Simulation summary

NH2/NH-terminated β-Si3N4(0001) with 6.0 NH2 nm⁻² and 6.0 NH nm⁻², surface N atom (bonded to 2 H and Si, and to Hf of the adsorbate; donating an H bond to N; 0.1 Å above the adsorbate-free surface's top heavy atom; one of 3 alike) beside the adsorbed product of the step N-H* + Hf(OMe)4 → N-Hf(OMe)3* + MeOH, adsorbate coverage of 0.67 per nm² | PBEsol ΔSCF on r2SCAN+rVV10 geometries (remark: its lab check passed, but had no case like this; the product may have lower forms) | N 1s core-level binding energy (CLBE, from the surface's pre-adsorption vacuum level, aligned to one measured peak): 402.22 eV | XPS chemical shift of N 1s from the substrate component: 1.66 eV
silanol-terminated SiO2 (α-cristobalite, (101) face) with 4.9 single ≡Si–OH sites per nm², N atom (in C12H31AlN3; bonded to 2 C and Al) of reacted Al(NEt2)3 (turned into C12H31AlN3 (with H from the slab, on O)), adsorbate coverage of 0.61 per nm² | r2SCAN ΔSCF on r2SCAN+rVV10 geometries (remark: its lab check passed, but had no case like this; other products may be lower) | N 1s core-level binding energy (CLBE, from the surface's pre-adsorption vacuum level, aligned to one measured peak): 402.84 eV